First-principles data

When rhombohedral Y3MgSc3S8 (No. 166) is calculated with r2SCAN, the Vzz(Y) is -0.97 ×10²¹ V/m², the asymmetry parameter of the electric field gradient at Y is 0.52, the Vzz(Mg) is 0.09 ×10²¹ V/m², the asymmetry parameter of the electric field gradient at Mg is 0.00, the Mg quadrupolar coupling magnitude is 0.412 MHz and the frequency of the uppermost Mg NQR line is 0.124 MHz. We ran r2SCAN on Y6AgGe2S14 (P1) and found that its electron effective mass is 16.00 m_e. We ran r2SCAN on the 119Sn Mössbauer spectrum of SrMg2Ag2Sn2 (R-3m) and found that its isomer shift (IS) at the Sn site relative to CaSnO3 or SnO2 is 1.89 mm/s, its Sn quadrupole splitting is 0.11 mm/s, its Vzz(Sn) is -1.34 ×10²¹ V/m² and its asymmetry parameter of the electric field gradient at Sn is 0.00. We ran r2SCAN on monoclinic Ba3Au2Ga4 (No. 12) and found that its E_form is -0.63 eV per atom. We ran r2SCAN+U on monoclinic CuInVO5 (No. 14) and found that its E_form is -1.86 eV per atom. We ran r2SCAN+rVV10 on orthorhombic FeAt2 (No. 72) and found that its average spin moment per Fe atom including induced moments is 4 Bohr magnetons. When monoclinic C10H8CdN2O2S2 (No. 14) is calculated with r2SCAN+rVV10, the conduction-band density-of-states effective mass is 4.0 m_e, the conduction-band effective DOS at 300 K is 2e+20 per cm³, the energy separation to the next conduction band is 0.00 eV, the hole mass is 1.5 m_e, the effective hole mass for density of states calculations is 3.5 m_e and the effective density of states at the valence band edge at 300 K is 1.6e+20 per cm³. We ran r2SCAN on hexagonal BaSrIn6 (No. 187) and found that its mean atoms-in-molecules (AIM) basin volume for Ba is 28.9 Å³, its mean atoms-in-molecules (AIM) basin volume for Sr is 22.1 Å³ and its mean atoms-in-molecules (AIM) basin volume for In is 32.5 Å³. When Ca3Mg9Pd2 (Immm) is calculated with r2SCAN, the CIELAB lightness is 91, the CIE 1976 a* coordinate is 0.00, the colour coordinate b* is 7 and the CIELAB chroma C* is 7. When MgIn (Pmma) is calculated with r2SCAN, the average QTAIM charge of Mg is 1.43 e and the average QTAIM charge of In is -1.43 e. We ran r2SCAN on rhombohedral La3Ir7Ga2 (No. 166) and found that its plasma frequency is 1.93 eV, its rms Fermi velocity ⟨v_F²⟩^(1/2) is 2.14 ×10⁵ m/s, its ρ·λ is 31.2 ×10⁻¹⁶ Ω m², its lowest plasma frequency ωp is 1.89 eV, its maximum plasma frequency is 1.95 eV and its electrical resistivity times electron mean free path (ρ·λ) for transport along the best axis is 31.1 ×10⁻¹⁶ Ω m². We ran r2SCAN+rVV10 on rhombohedral Rb3NbTe3Se (No. 160) and found that its dE_g/dP is -62.6 meV/GPa, its calculated slope of Eg versus the natural logarithm of volume is 0.89 eV, its calculated direct-gap volume deformation potential aV is 0.89 eV and its inverse volume compressibility is 14.2 GPa. We ran r2SCAN on tetragonal Ti4TaRh3 (No. 123) and found that its Ti 3d partial density of states at the Fermi level per eV per Ti atom is 1.06, its Ta 5d partial density of states at the Fermi level per eV per Ta atom is 0.95 and its Rh 4d partial density of states at the Fermi level per eV per Rh atom is 0.59. We ran r2SCAN+rVV10 on C30H16CuN6O2 (P-1) and found that its E_VBM − E_VBM(opposite spin) is 0.06 eV and its opposite-spin conduction band edge above the CBM is 0.01 eV. When Zr4ZnC3 (P63/mmc) is calculated with r2SCAN, the plasma frequency is 3.03 eV, the rms Fermi velocity ⟨v_F²⟩^(1/2) is 4.25 ×10⁵ m/s, the ρ·λ is 24.6 ×10⁻¹⁶ Ω m², the lowest plasma frequency ωp is 1.92 eV, the maximum plasma frequency is 3.45 eV and the electrical resistivity times electron mean free path (ρ·λ) for transport along the best axis is 19.8 ×10⁻¹⁶ Ω m². We ran HSE06 on monoclinic Pb2MnPuO6 (No. 12) and found that its calculated energy gap is 2.72 eV. We ran r2SCAN+rVV10 on hexagonal Y6AlBi2 (No. 189) and found that its Y 4d partial density of states at the Fermi level per eV per Y atom is 0.84, its Al 3p partial density of states at the Fermi level per eV per Al atom is 0.21, its Bi 6s partial density of states at the Fermi level per eV per Bi atom is 0.005 and its Bi 6p partial density of states at the Fermi level per eV per Bi atom is 0.067. When monoclinic CoTa2S6 (No. 12) is calculated with r2SCAN+rVV10, the first-neighbor distance r(Co–S) is 2.20 Å and the first-neighbor distance r(Ta–S) is 2.48 Å. We ran r2SCAN on rhombohedral silver bismuth selenide (No. 166) and found that its dE_g/dP is -13.9 meV/GPa, its calculated slope of Eg versus the natural logarithm of volume is 0.85 eV, its calculated direct-gap volume deformation potential aV is 0.45 eV and its inverse volume compressibility is 60.9 GPa. We ran r2SCAN+rVV10 on monoclinic Ba2AuP3 (No. 14) and found that its mean atoms-in-molecules (AIM) basin volume for Ba is 26.3 Å³, its mean atoms-in-molecules (AIM) basin volume for Au is 25.9 Å³ and its mean atoms-in-molecules (AIM) basin volume for P is 25.0 Å³. When tetragonal Rh2ZnAl (No. 123) is calculated with r2SCAN, the ε2 at 0.5 eV excluding the intraband (Drude) term is 22, the ε2 at 0.75 eV excluding the intraband (Drude) term is 16, the ε2 at 1 eV excluding the intraband (Drude) term is 15, the ε2 at 1.25 eV excluding the intraband (Drude) term is 14, the ε2 at 1.5 eV excluding the intraband (Drude) term is 15 and the ε2 at 2 eV excluding the intraband (Drude) term is 15. We ran r2SCAN on monoclinic La3Cu2Ag4 (No. 12) and found that its Re εr at 633 nm wavelength is -9.3 and its optical dielectric constant (imaginary part, 633 nm) is 7.3. We ran r2SCAN on orthorhombic BaCaCuGe3 (No. 69) and found that its resistivity–mean free path product along the worst axis is 176 ×10⁻¹⁶ Ω m². We ran r2SCAN on hexagonal Rb3AuF8 (No. 186) and found that its E_form is -2.06 eV per atom. We ran r2SCAN on orthorhombic Pb2CoPaS5 (No. 36) and found that its Vzz(Co) is -2.42 ×10²¹ V/m², its asymmetry parameter of the electric field gradient at Co is 0.98, its Co quadrupolar coupling magnitude is 24.5 MHz and its frequency of the uppermost Co NQR line is 4.72 MHz. When orthorhombic Cs2CuMnS4 (No. 70) is calculated with r2SCAN+rVV10, the energy above the ground-state hull is 25 meV per atom, the cohesive energy of the solid is 3.67 eV per atom and the ρ is 3.80 g/cm^3. When orthorhombic C2H4N6O (No. 34) is calculated with r2SCAN with spin–orbit coupling, the VB spin splitting is 0.00 meV and the energy separation of the spin-split conduction bands is 0.00 meV. We ran r2SCAN on recoil-free γ-ray resonance absorption by ruthenium-99 in monoclinic GeRuTe (No. 14) and found that its Ru isomer shift relative to Ru metal is -0.51 mm/s, its Mössbauer quadrupole coupling of ruthenium is 0.97 mm/s, its Vzz(Ru) is 12.6 ×10²¹ V/m² and its asymmetry parameter of the electric field gradient at Ru is 0.93. We ran r2SCAN+U on orthorhombic bismuth cobaltite (BiCoO3) (No. 62) and found that its average QTAIM charge of Bi is 1.99 e, its average QTAIM charge of Co is 1.70 e and its average QTAIM charge of O is -1.23 e. We ran r2SCAN+rVV10 on trigonal TlMgSbI6 (No. 149) and found that its E_form is -0.70 eV per atom. We ran r2SCAN on tetragonal NbMoSn4 (No. 140) and found that its volume per atom is 22.0 A^3/atom. We ran r2SCAN on monoclinic CaZn3F8 (No. 8) and found that its conduction-band density-of-states effective mass is 0.52 m_e, its conduction-band effective DOS at 300 K is 9.5e+18 per cm³, its energy separation to the next conduction band is 2.79 eV, its hole mass is 3.0 m_e, its effective hole mass for density of states calculations is 6.9 m_e and its effective density of states at the valence band edge at 300 K is 4.5e+20 per cm³.